DFT results

With DFT-PBEsol, we obtain for Zn7Se4S2Te [Cm] (+1.8% shear strain between [001] and [010]) a lowest optical phonon at the zone centre (negative if imaginary) of 38.81 cm⁻¹.
With MACE-MPA-0 (machine-learned potential), we obtain for chalcopyrite AgGaTe2 (-2.25% axial strain in the [110] direction) a lowest optical phonon at the zone centre (negative if imaginary) of 33.44 cm⁻¹.
Calculations on Ba4Cd [I4/m] with DFT-PBEsol yield a lowest optical phonon at the zone centre (negative if imaginary) of 46.92 cm⁻¹.
Calculations on ScAgSiSn [Pmmm] with PET-OMat-S (machine-learned potential) yield a lowest optical phonon at the zone centre (negative if imaginary) of 38.93 cm⁻¹.
Calculations on Hg2ZnSeTe2 [Imm2] (-2.4% axial strain in the [100] direction) with DFT-PBEsol yield a lowest optical phonon at the zone centre (negative if imaginary) of 17.09 cm⁻¹.
With HSE12, we obtain for CdPt5P [P4/mmm] a lowest optical phonon at the zone centre (negative if imaginary) of 58.14 cm⁻¹.
With PET-MAD-S 1.6 (machine-learned potential), we obtain for Al2B2P3Sb [R3m] a lowest optical phonon at the zone centre (negative if imaginary) of 77.52 cm⁻¹, a mean lattice thermal conductivity at 300 K of 35.78 W/(m K), a lattice thermal conductivity across the c axis at 300 K of 45.01 W/(m K), a lattice thermal conductivity along the c axis at 300 K of 17.32 W/(m K) and a mean lattice thermal conductivity at 300 K with a single isotope of each element of 36.46 W/(m K).
With DFT-PBEsol, we obtain for ZrGeC2 [P3m1] a lowest optical phonon at the zone centre (negative if imaginary) of 118.5 cm⁻¹.
Calculations on NaLiZrSe3 [C2/m] (+1.6% (001) biaxial strain) with PET-MAD-S 1.6 (machine-learned potential) yield a lowest optical phonon at the zone centre (negative if imaginary) of 51.23 cm⁻¹.
Calculations on Sr2HgO2Cl2 [C2/m] (+1% biaxial strain in the (001) plane, other dimensions held) with DFT-r2SCAN yield a lowest optical phonon at the zone centre (negative if imaginary) of 25.13 cm⁻¹, a mean electronic relative permittivity of 3.286 and a long-wavelength refractive index (mean over directions) of 1.813.
Calculations on ordered TaW0.5Mo0.5 [Fm-3m] with vdW-DF-cx yield a lowest optical phonon at the zone centre (negative if imaginary) of 168.5 cm⁻¹.
Calculations on ScInAl2N4 [P-4m2] (at 7.5 GPa) with DFT-r2SCAN yield a lowest optical phonon at the zone centre (negative if imaginary) of 114.8 cm⁻¹.
With DFT-PBEsol, we obtain for YAlN2 [P3m1] (-0.5% (10-10) biaxial strain) a lowest optical phonon at the zone centre (negative if imaginary) of 170.4 cm⁻¹, a mean lattice thermal conductivity at 300 K of 22.70 W/(m K), a lattice thermal conductivity across the c axis at 300 K of 24.44 W/(m K), a lattice thermal conductivity along the c axis at 300 K of 19.22 W/(m K) and a mean lattice thermal conductivity at 300 K with a single isotope of each element of 22.71 W/(m K).
With DFT-HSE06, we obtain for Ni5Al3 [Cmmm] (+2% biaxial strain in the (100) plane) a lowest optical phonon at the zone centre (negative if imaginary) of 114.2 cm⁻¹.
Calculations on In4Ga3P3As4 [R3m] with DFT-PBEsol yield a lowest optical phonon at the zone centre (negative if imaginary) of 29.12 cm⁻¹.
Calculations on Rb2ZnGeSe4 [I-42m] (under biaxial strain of -3% in the (100) plane, other dimensions fixed) with DFT-PBEsol yield a lowest optical phonon at the zone centre (negative if imaginary) of 52.77 cm⁻¹, a mean electronic relative permittivity of 6.041 and a long-wavelength refractive index (mean over directions) of 2.458.
Calculations on Ga3SbNAs3 [Amm2] (in the Ga3AlNAs3 lattice) with PET-MAD-S 1.6 (machine-learned potential) yield a lowest optical phonon at the zone centre (negative if imaginary) of 22.36 cm⁻¹.
With r2SCAN+D3(BJ)-ATM, we obtain for MgYNO [Pmc21] a lowest optical phonon at the zone centre (negative if imaginary) of 112.2 cm⁻¹, a mean electronic relative permittivity of 4.574 and a long-wavelength refractive index (mean over directions) of 2.139.
Calculations on K2Ca2PAs [P4mm] with PET-OMat-S (machine-learned potential) yield a lowest optical phonon at the zone centre (negative if imaginary) of 46.81 cm⁻¹.
Calculations on K3P [P63/mmc] with PET-OMAD-S (machine-learned potential) yield a lowest optical phonon at the zone centre (negative if imaginary) of 56.92 cm⁻¹.
Calculations on AgInC4N4 [P-43m] (at p = 6 GPa) with DFT (LDA) yield a lowest optical phonon at the zone centre (negative if imaginary) of -110.2 cm⁻¹, a mean electronic relative permittivity of 2.628, a long-wavelength refractive index (mean over directions) of 1.621 and a birefringence (extraordinary less ordinary index) of 0.000.
Calculations on Cu3Ni2 [C2/m] (in the Mo3Ni2 lattice) with DFT-PBEsol yield a lowest optical phonon at the zone centre (negative if imaginary) of 36.88 cm⁻¹.
With SOGGA, we obtain for Fr2MgH4 [I4/mmm] a lowest optical phonon at the zone centre (negative if imaginary) of 49.84 cm⁻¹, a mean electronic relative permittivity of 4.359, a long-wavelength refractive index (mean over directions) of 2.088 and a birefringence (extraordinary less ordinary index) of -0.080.
Calculations on ordered Cd0.2Zn0.8Te [P3m1] (-2% (0001) biaxial strain) with DFT-r2SCAN yield a lowest optical phonon at the zone centre (negative if imaginary) of 15.31 cm⁻¹, a mean electronic relative permittivity of 7.660 and a long-wavelength refractive index (mean over directions) of 2.768.
With DFT (LDA), we obtain for CaCu4Bi2 [R-3m] a lowest optical phonon at the zone centre (negative if imaginary) of 24.58 cm⁻¹.
With DFT-PBEsol, we obtain for HfIrAg2 [P4/mmm] a lowest optical phonon at the zone centre (negative if imaginary) of 87.15 cm⁻¹.
Calculations on YAu2In2 [I4/mmm] with DFT-PBEsol yield a lowest optical phonon at the zone centre (negative if imaginary) of 40.12 cm⁻¹.
Calculations on Y2ScGaN [P4/mmm] with PET-MAD-S 1.6 (machine-learned potential) yield a lowest optical phonon at the zone centre (negative if imaginary) of 104.6 cm⁻¹.
Calculations on Na2TaBiO6 [R3] (-0.8% (0001) biaxial strain) with DFT-r2SCAN yield a lowest optical phonon at the zone centre (negative if imaginary) of 88.68 cm⁻¹, a mean electronic relative permittivity of 5.049, a long-wavelength refractive index (mean over directions) of 2.247 and a birefringence (extraordinary less ordinary index) of 0.040.
With rev-vdW-DF2, we obtain for InS [R-3m] (-2% (0001) biaxial strain) a lowest optical phonon at the zone centre (negative if imaginary) of 45.42 cm⁻¹.
Calculations on NiSnO3 [R-3] with DFT-PBEsol yield a lowest optical phonon at the zone centre (negative if imaginary) of 139.3 cm⁻¹.
Calculations on CaScTaIr2 [I-4m2] with PET-MAD-S 1.6 (machine-learned potential) yield a lowest optical phonon at the zone centre (negative if imaginary) of 92.35 cm⁻¹.